{"formula": "La4CTe2S", "sg": "P2/m", "xc": "r2SCAN+rVV10", "La 5d partial density of states at the Fermi level per eV per La atom": 0.57, "La 4f partial density of states at the Fermi level per eV per La atom": 0.070, "C 2p partial density of states at the Fermi level per eV per C atom": 0.094, "Te 5s partial density of states at the Fermi level per eV per Te atom": 0.002, "Te 5p partial density of states at the Fermi level per eV per Te atom": 0.075, "S 3p partial density of states at the Fermi level per eV per S atom": 0.028}
{"formula": "Mg4PdAu5", "sg": "P4/mmm", "xc": "DFT (r2SCAN)", "Pd 4d partial density of states at the Fermi level per eV per Pd atom": 0.35, "Au 5d partial density of states at the Fermi level per eV per Au atom": 0.055}
{"formula": "FePt4Cu3", "sg": "P4/mmm", "xc": "DFT (r2SCAN)", "Fe 3d partial density of states at the Fermi level per eV per Fe atom": 0.19, "Pt 5d partial density of states at the Fermi level per eV per Pt atom": 0.28, "Cu 3d partial density of states at the Fermi level per eV per Cu atom": 0.15}
{"formula": "ErCu4Ag", "sg": "F-43m", "xc": "DFT (r2SCAN)", "Er 5d partial density of states at the Fermi level per eV per Er atom": 1.09, "Cu 3d partial density of states at the Fermi level per eV per Cu atom": 0.18, "Ag 4d partial density of states at the Fermi level per eV per Ag atom": 0.026}
{"formula": "Zr4V2In3C3", "sg": "C2/c", "xc": "DFT (r2SCAN)", "Zr 4d partial density of states at the Fermi level per eV per Zr atom": 0.48, "V 3d partial density of states at the Fermi level per eV per V atom": 1.16, "In 5s partial density of states at the Fermi level per eV per In atom": 0.017, "In 5p partial density of states at the Fermi level per eV per In atom": 0.13, "C 2p partial density of states at the Fermi level per eV per C atom": 0.042}
{"formula": "LaMnPt2", "sg": "R-3m", "xc": "DFT (r2SCAN)", "La 5d partial density of states at the Fermi level per eV per La atom": 0.50, "La 4f partial density of states at the Fermi level per eV per La atom": 0.048, "Mn 3d partial density of states at the Fermi level per eV per Mn atom": 0.20, "Pt 5d partial density of states at the Fermi level per eV per Pt atom": 0.10}
{"formula": "La3Ga4Ge4", "sg": "P2/m", "xc": "DFT (r2SCAN)", "La 5d partial density of states at the Fermi level per eV per La atom": 0.23, "La 4f partial density of states at the Fermi level per eV per La atom": 0.056, "Ga 4s partial density of states at the Fermi level per eV per Ga atom": 0.015, "Ga 4p partial density of states at the Fermi level per eV per Ga atom": 0.066, "Ge 4s partial density of states at the Fermi level per eV per Ge atom": 0.007, "Ge 4p partial density of states at the Fermi level per eV per Ge atom": 0.079}
{"formula": "Ti2Co3Zn", "sg": "P4/mmm", "xc": "DFT (r2SCAN)", "Ti 3d partial density of states at the Fermi level per eV per Ti atom": 0.80, "Co 3d partial density of states at the Fermi level per eV per Co atom": 0.37, "Zn 3d partial density of states at the Fermi level per eV per Zn atom": 0.013}